Calculated properties

In2AlSbAs2 (space group #164)
functional: BEEF-vdW
formation energy: -0.02 eV per atom

TaPt6Pb (space group #65), Cmmm order
functional: BEEF-vdW
remark: doubtful: it includes the strain energy of another functional's geometry
formation energy: -0.31 eV per atom

CoPtNiSi3 (space group Pmm2)
functional: AM05
remark: doubtful: it includes the strain energy of another functional's geometry
formation energy: -0.43 eV per atom

Mo3NbCN2 (space group #44)
functional: MS-B86bl
remark: doubtful: it includes the strain energy of another functional's geometry
formation energy: -0.26 eV per atom

ScPt2Sn (space group #63)
functional: MACE-MPA-0 (machine-learned potential)
formation energy: -0.95 eV per atom

VCrIr10 (space group #44)
functional: PET-OMat-S (machine-learned potential)
formation energy: -0.20 eV per atom

LiNa2F6 (space group P321)
functional: SevenNet-l3i5 (machine-learned potential)
remark: doubtful: it relaxed to a cell whose proportions differ from the given one's by over 8%
formation energy: -1.71 eV per atom

YInOSe2 (space group #129)
functional: optB88-vdW
formation energy: -1.96 eV per atom

Sn3Hg3Se2Te4 (space group #8)
functional: vdW-DF-C09
remark: doubtful: it includes the strain energy of another functional's geometry
formation energy: -0.27 eV per atom

tetragonal lanthanum orthoniobate
functional: HSE06
formation energy: -3.34 eV per atom

BAl2Sb2As (space group #156)
functional: PBEsol
formation energy: 0.29 eV per atom

Hg2ZnS3 (space group P-3m1)
functional: rVV10
remark: doubtful: it includes the strain energy of another functional's geometry
formation energy: -0.23 eV per atom